Simulation summary

DFT (r2SCAN) gives Co1 Hf1 S3 Tl1 [P21/m] a principal component of the electric field gradient at the thallium site of -6.30 ×10²¹ V/m², an EFG asymmetry parameter η at the Tl site of 1, a principal component of the electric field gradient at the cobalt site of 2.04 ×10²¹ V/m², an EFG asymmetry parameter η at the Co site of 0.38, a magnitude of C_Q(Co) of 20.7 MHz and a highest pure quadrupole resonance frequency of cobalt of 4.37 MHz. r2SCAN+rVV10 predicts that cubic Cs2AgBiI6 has a CBM effective mass of 0.22 mₑ. DFT (r2SCAN) predicts that Sb1 Ti6 V1 [Amm2] has a Drude plasma energy ħΩ_p of 1.61 eV, a square root of the mean-square Fermi velocity of 1.42 ×10⁵ m/s, a ρλ of 30.3 ×10⁻¹⁶ Ω m², a smallest principal plasma frequency of 1.11 eV, a maximum plasma energy ħω_p of 2.06 eV and a ρ × λ (best axis) of 19.6 ×10⁻¹⁶ Ω m². DFT (r2SCAN) gives Ag5 Ca1 Zn7 [Imm2] a Ca-3d N(E_F) per eV per Ca atom of 0.63, an Ag-4d N(E_F) per eV per Ag atom of 0.041 and a Zn-3d N(E_F) per eV per Zn atom of 0.005. DFT (r2SCAN) gives Cu1 Fe1 Ga1 Ir1 [F-43m] a Fe spin moment magnitude (with SOC) of 3.07 μB, an Ir spin moment magnitude (with SOC) of 0.27 μB and a total spin moment (SOC included) of 3.19 μB per formula unit. r2SCAN shifted to the HSE06 gap predicts that Ba1 Li1 Np1 O5 [C2/c] has a direct-transition absorption onset at α = 1 × 10⁴ cm⁻¹ of 3.41 eV, a calculated absorption onset energy minus bandgap of 0.37 eV, a direct-transition absorption onset at α = 10 × 10⁴ cm⁻¹ of 4.09 eV, an absorption coefficient at 589 nm from direct transitions of 0.00 per μm and a theoretical maximum power conversion efficiency of a 0.5 μm thick solar cell from direct absorption of 1.4 %. r2SCAN+rVV10 predicts that Cr1 Se1 Te1 [P21/m] has a principal component of the electric field gradient at the selenium site of -5.65 ×10²¹ V/m² and an EFG asymmetry parameter η at the Se site of 0.65. r2SCAN+U predicts that Fe1 Li2 O4 Sn1 [C2/c] has a net magnetic moment μ of 0.00 Bohr magnetons per atom. DFT (r2SCAN) gives Zr3NiRhCuAl3 [P-6] a magnitude of C_Q(Ni) of 9.78 MHz, a highest pure quadrupole resonance frequency of nickel of 4.89 MHz, a principal component of the electric field gradient at the rhodium site of 19.5 ×10²¹ V/m², an EFG asymmetry parameter η at the Rh site of 0.00, a principal component of the electric field gradient at the copper site of 1.79 ×10²¹ V/m² and an EFG asymmetry parameter η at the Cu site of 0.00. DFT (r2SCAN) predicts that Pd2 Rh1 Sn1 [I-4m2] has a R at λ = 450 nm of 52 %, a R at λ = 550 nm of 57 %, a R at λ = 633 nm of 57 % and a R at λ = 650 nm of 57 %. r2SCAN+U predicts that Ba2 La1 Mo1 O6 [C2/m] has an effective electron mass in the b direction of 0.84 mₑ, an a-axis electron effective mass of 0.90 mₑ and an effective mass of electrons along the ab-plane normal of 46 mₑ. r2SCAN+rVV10 predicts that C6H4N2O7 [P21] has an a-axis electron effective mass of 1.6 mₑ.